Simulation summary

- rhombohedral MgPt2Zn2Ga2 in R-3m, rhombohedral: SCAN N(E) within ~0.2 eV of EF 0.227 states/eV per atom
- cubic YScZn2 in Fm-3m, cubic: PET-OMat-S (machine-learned potential) lowest q = 0 optical phonon frequency ν_opt (minus sign if imaginary) 98.55 cm^-1